Computed values

Within HSE06+D3(BJ), a terminal O atom attached to only one Hf near the a-HfO2/monolayer MoS2 heterointerface (1.4 Å into the amorphous HfO2 from interface 1, total charge 0, reaction: O-H + H′2 → O-H′ + HH′) (remark: one path at one site in one model; more than one step, with one saddle converged; not checked against measurements) is found to have an energy of the transition state relative to the neutral passivated site alone and H2 in the gas of 1.38 eV.